Simulation summary

1. bare molybdenum(110), reaction Mo(CO)6 → Mo(CO)5* + CO* at a full inhibitor layer of trimethoxy(propyl)silane (bound by Si(nPr)(OMe)3 → SiC5H13O2* + CH2O* + ½ H2; 2.0 per nm²), A = 1.54 nm², P = 10 Pa: transition-state theory on r2SCAN+rVV10 (remark: not checked against measurements; from a constrained structure, not a true saddle; other bonds change too; the inhibitors move aside, over an unknown barrier; the top may be a constrained point on the way into the layer; with estimated vibrations) Arrhenius activation energy of the reaction from the adsorbed state (250 °C) 0.88 eV, log10 of the prefactor of the reaction from the adsorbed state in s⁻¹ (250 °C) 12.1, log10 of the rate constant of the reaction from the adsorbed state in s⁻¹ (250 °C) 3.5, log10 of the reverse rate constant in s⁻¹ (250 °C) -17.4, log10 of the reaction probability per collision (250 °C) -8.6
2. Zn on free-standing 1L h-BN with a V_B whose 3 under-coordinated rim atoms are replaced by O: rev-vdW-DF2 on r2SCAN+rVV10 geometries (remark: not checked against measurements) barrier to pass through the sheet from where it lands 5.25 eV
3. zirconium ruthenium phosphide (#62), after r2SCAN structural relaxation, unit cell with b < a < c: LAK + Boltzmann transport with a constant mean free path (remark: not checked against measurements) transverse orbital magnetoresistance Δρ/ρ (averaged over three axes, with field times mean free path at 100 T nm) 0.73 %, transverse orbital magnetoresistance Δρ/ρ (averaged over three axes, with field times mean free path at 1000 T nm) 30 %, longitudinal orbital magnetoresistance Δρ/ρ (averaged over three axes, with field times mean free path at 100 T nm) 0.49 %, longitudinal orbital magnetoresistance Δρ/ρ (averaged over three axes, with field times mean free path at 1000 T nm) 18 %
4. alpha-quartz SiO2 (P3221), Ge on Si's site next to interstitial O, charge -1, C1 symmetry, atom: the defect's O, with 1 Si, 1 Ge and 1 O as neighbours: r²SCAN on-site force constant (stiffest axis, with all other atoms held) 21.5 eV/Å², on-site force constant (middle axis, with all other atoms held) 19.3 eV/Å², on-site force constant (softest axis, with all other atoms held) 4.62 eV/Å²
5. InGaZnO₄ with an amorphous structure, Ga atom (bonded to 4 O; to 5 O without the defect; 2.60 Å from the defect) at an O vacancy holding one H (charge -1; as H on metal; the missing O was bonded to 1 In and 2 Ga; nearest metals Ga at 1.5 Å, Zn at 1.6 Å, Zn at 2.3 Å, Ga at 2.5 Å and Ga at 3.0 Å): r²SCAN (remark: not checked against measurements; a learned potential made the glass; metals trap two of the electrons, and in HSE06 such forms are almost never as stable as charge +1; without the cell's charged background, about 0.2 eV higher per unit of positive charge; with the core hole its sign may differ) initial-state Ga 1s binding-energy shift (relative to its element's mean in the defect-free film) 0.05 eV, initial-state Ga 1s binding-energy shift (relative to the same atom without the defect) 0.48 eV
6. bare Ru(0001), tetrakis(dimethylamido)hafnium adsorbed on a full inhibitor layer of trimethylamine (bound by NMe3 → C3H8N* + ½ H2; 3.2 per nm²), 1.57 nm² cell: transition-state theory on rev-vdW-DF2//r2SCAN+rVV10 (remark: not checked against measurements; with estimated vibrations) log10 of the rate constant of molecular desorption in s⁻¹ (150 °C) 12.4
7. In-Ga-O in the amorphous phase (In:Ga at. ratio 3:1), Ga atom (bonded to 4 O; 3.98 Å from the defect) at an O vacancy holding one H (charge -1; as H on metal; the missing O was bonded to 2 In and 1 Ga; nearest metals In at 2.0 Å, In at 2.0 Å, In at 3.4 Å, In at 3.4 Å and In at 3.5 Å): LAK on r2SCAN geometries (remark: such values missed their lab check; a learned potential made the glass; metals trap two of the electrons, and in HSE06 such forms are almost never as stable as charge +1) quadrupole coupling C_Q of ⁷¹Ga 14.8 MHz
8. an isolated pair of neutral Ne and S atoms, lowest electronic state found, head-on collision, by centre-of-mass energy: scalar-relativistic LDA (remark: not checked against measurements) distance of closest approach (at 1000 eV) 0.3572 Å, distance of closest approach (at 3000 eV) 0.2197 Å
9. single Ru atom adsorbed on a pseudomorphic Cu bilayer on Rh(111): PBEsol (remark: the added element's arrangement is assumed) distance to the nearest Cu atom (at the easiest hop's saddle) 2.36 Å, height above the clean surface's outermost atom (at the easiest hop's saddle) 1.59 Å, Bader charge (at the easiest hop's saddle) -0.04 e, magnitude of its Hirshfeld spin moment (at the easiest hop's saddle) 1.96 μB
10. the reaction AlH(CH3)2F* + TiF3* → Ti(CH3)F3* + AlH(CH3)F* on Al-terminated γ-TiAl(110): r2SCAN+rVV10//rev-vdW-DF2 (remark: this method puts whole depositions too far uphill; the energy of spin polarization is rev-vdW-DF2's; the slab's lower magnetic state isn't used) reaction energy (each species adsorbed separately) -0.90 eV
11. atomic H adsorbed on Si(100)-(2×1), with one H on each dimer atom, 0.85/nm² coverage: RPBE-D3//r2SCAN+rVV10 (remark: not checked against measurements; a bond of the surface opens) adsorption energy (negative if bound) -1.30 eV, adsorption energy (against half a free H2 molecule) 0.99 eV
12. gaseous 1,3-diisopropyltriazene (Htriaz), N atom (bonded to H, N and C), isolated-molecule calculation: r2SCAN ΔSCF on r2SCAN+rVV10 geometries core-level N 1s binding energy (from the vacuum level, calibrated to one measured line) 405.40 eV, core-level N 1s binding-energy shift (relative to N bonded to 3 H in gaseous NH3) -0.12 eV, initial-state part of the N 1s shift (relative to N bonded to 3 H in gaseous NH3) 1.58 eV, final-state (screening) part of the N 1s shift (relative to N bonded to 3 H in gaseous NH3) -1.70 eV
13. wurtzite ZnO (P63mc), Mg on Zn's site next to a vacancy of Zn, charge 0, spin 1, about C1 symmetry, nucleus: Zn with 4 O at 1.94 to 2.00 Å, 3.97 Å from the atom with the most spin: HSE06 (remark: the isotropic part lacks core polarization) isotropic ⁶⁷Zn hyperfine coupling a -9.87 MHz, axial ⁶⁷Zn hyperfine coupling b (A∥ = a + 2b) -0.95 MHz
14. step c-[CH(SiI₂)CHCHCHCH](ad) → c-[CH(SiI)CHCHCHCH](ad) + I(ad) on the Si-terminated (112) facet of tetragonal-phase MoSi₂: rev-vdW-DF2 (remark: this method missed its lab check; the surface itself rearranges) activation barrier from the adsorbed reactant 0.48 eV
15. wurtzite aluminum nitride (#186), aluminum-site titanium, charge q = 0, spin moment 1 μ_B, orientationally averaged: PBEsol (partly with r2SCAN force constants) + T-matrix and Boltzmann transport (remark: the same calculation in r2SCAN missed its lab check; leaves out scattering by the defect's spin or reorientation; the force constants are rough; sensitive to a small gap between the defect's levels) threshold defect concentration (lowering the lattice thermal conductivity at 300 K by 10%) 4.5e+18 cm⁻³, threshold defect concentration (lowering the lattice thermal conductivity at 300 K by 50%) 7.9e+19 cm⁻³
16. tantalum metal (#136), substitutional copper dopant, lowest-energy inequivalent site: optB86b-vdW on r2SCAN geometries (remark: not checked against measurements) solution energy (against bulk Cu) 0.20 eV